Computed values

## InB3N4 (P-43m)
GFN1-xTB (tight binding) results
hole mass (harmonic mean over directions): 1.077 m_e
shear modulus (Hill average): 123.5 GPa
Young's modulus (Hill average): 318.0 GPa
highest zone-centre vibration of the computed cell: 891.6 cm⁻¹
Poisson's ratio (Hill average): 0.287
Vickers hardness (empirical estimate): 18.65 GPa

## Cs2BiF6 (P-3m1)
r2SCAN+D3(BJ) results
remark: doubtful: the average over energy may be far from the value at the Fermi level itself, and can even change the other way
density of states within about 0.4 eV of the Fermi level: 0.305 states/eV per atom

## InAsS3 (Cmc21)
HSE06+D3(BJ) results
lowest optical phonon at the zone centre (negative if imaginary): 35.12 cm⁻¹

## Hg2Mg2Se3Te (P-4m2)
PBEsol results
lowest optical phonon at the zone centre (negative if imaginary): 17.02 cm⁻¹

## Rh2Cu3Al3 (P-62m)
PBEsol results
bulk modulus: 158 GPa

## MgLaCu2Zn2 (P-3m1), constrained to the MgLaAu2Zn2 lattice
HSE06 results
calculated band gap: 0.00 eV

## Mg2CdZnS4 (Cm)
SevenNet-0 (machine-learned potential) results
bulk modulus: 56 GPa

## kotulskite (PdTe) (P63/mmc), (10-10) in-plane biaxial strain of -1.2%
PBEsol results
remark: without LO-TO splitting
highest zone-center phonon frequency: 199 cm-1